Q: What does r2SCAN give for hexagonal LaNiIn (10-10) (P-62m) (film thickness 12.8 Å)?
A: The work function is 2.73 eV.

Task: estimate the HSE06 result for substitutional Ge on the Sb site (GeSb) in a sheet of BiSbSeTe2 (1-in-7 replacement) (remark: doubtful).
Answer: net spin moment of the cell 1 μB

Task: estimate the PBEsol result for the (11-20) surface of KInH (R-3m) (10.2 Å film).
Answer: surface energy 0.43 J/m²

Task: estimate the WC result for orthorhombic SrZn (001) (Pnma) (film thickness 15.5 Å).
Answer: work function 2.71 eV

Task: estimate the r2SCAN result for cubic TiNbMnRu (110) (F-43m) (film thickness 6.5 Å) (remark: doubtful).
Answer: theoretical band gap 0.00 eV

Q: What does optB88-vdW give for tetragonal V2Ir3Zn (P4/mmm)?
A: The density of states within about 0.2 eV of the Fermi level is 0.905 states/eV per atom.

Task: estimate the HSE06@PBE result for the (11-20) surface of Cd2SSe (P3m1) (6.3 Å film).
Answer: theoretical smallest direct gap 2.686 eV

Task: estimate the r2SCAN+D3(BJ) result for orthorhombic Ag3ClF5 (Imm2).
Answer: mean distance from Cl to its 2 nearest neighbours 2.360 Å

Q: What does r2SCAN give for Br substituting for O (site 1 of 4) in LiYbW2O8 (P2/c) (1 in 32) (remark: doubtful: it includes the strain energy of another functional's geometry)?
A: The substitution energy is 5.52 eV.

Task: estimate the HSE06 result for tetragonal MgS (101) (P4_2/mnm) (film thickness 10.5 Å).
Answer: theoretical smallest direct gap 4.164 eV

Task: estimate the HISS result for trigonal NaTl2CrCl6 (11-20) (P-3m1) (film thickness 6.9 Å).
Answer: ionization energy 8.13 eV

Q: What does SevenNet-0 (machine-learned potential) give for hexagonal GdNiAl (P-62m) (remark: without LO-TO splitting)?
A: The highest zone-center phonon is 286 cm⁻¹.

Q: What does PBEsol give for substitutional Hf on the Zr site (HfZr) in triclinic ordered Zr0.5Ti0.5MoC2 (P-1) (1-in-4 replacement)?
A: The density of states within about 0.4 eV of the Fermi level is 0.336 states/eV per atom.

Q: What does r2SCAN+rVV10 give for hexagonal Zr3Co2PdAl3 (P-62m)?
A: The volume is 16.2 Å³ per atom.

Q: What does HSEsol give for tetragonal Ba2AuAg3Sn4 (P-4m2)?
A: The density of states within about 0.4 eV of the Fermi level is 0.403 states/eV per atom.

Q: What does PBEsol give for V substituting for Si (site 5 of 5) in CaSi2O5 (P-1) (1 in 8)?
A: The substitution energy is 2.22 eV.

Q: What does r2SCAN+SOC give for Zr6N6Te2S (P-31m)?
A: The volume is 16.1 Å³ per atom.

Task: estimate the MACE-MPA-0 (machine-learned potential) result for K substituting for Cs in CsPbAs (Cm) (1 in 12).
Answer: substitution energy 0.08 eV

Q: What does r2SCAN give for monoclinic ordered Ga0.625Al0.375P (Pm)?
A: The theoretical widest gap near the Fermi level is 1.852 eV and the theoretical gap between filled and empty levels is 1.852 eV.

Q: What does HISS give for a neutral Cd antisite on the Mg site (CdMg) (site 2 of 2) in monoclinic MgCdHgS3 (Cm) (24-atom host supercell)?
A: The theoretical widest gap near the Fermi level is 2.346 eV and the theoretical gap between filled and empty levels is 2.346 eV.

Q: What does vdW-DF3-opt1 give for substitutional Zr on the Bi site (ZrBi) in rhombohedral Ba2BiTaO6 (1-in-4 replacement) (remark: doubtful: it includes the strain energy of another functional's geometry)?
A: The substitution energy is -4.99 eV.

Q: What does PBEsol give for the (11-20) surface of SrHgSn (P63mc) (4.9 Å film)?
A: The surface energy is 0.78 J/m².

Q: What does r2SCAN give for monoclinic IrSbP (P2_1/c)?
A: The volume is 18.7 Å³ per atom.

Q: What does r2SCAN give for Hf2TiPt2NiAl3 (Amm2)?
A: The density of states within about 0.4 eV of the Fermi level is 0.401 states/eV per atom, the shear modulus (Hill average) is 79.70 GPa, the Young's modulus (Hill average) is 206.4 GPa, the Poisson's ratio (Hill average) is 0.295, the longitudinal speed of sound in a polycrystal is 5.082 km/s and the transverse speed of sound in a polycrystal is 2.740 km/s.